Simulation summary

Compound & Symmetry & Method & Result \\
\hline
Ti3TaFe2NiIrAs4 & Pmm2 & r2SCAN with the gap of HSE06, with independent particles & imaginary part of the film's refractive index at 365 nm 2.89; index of refraction of the film at 365 nm 4.24 \\
Zr$_{9}$S$_{2}$ & P2$_{1}$/c & PBEsol & E$_{form}$ -0.64 eV atom⁻¹ \\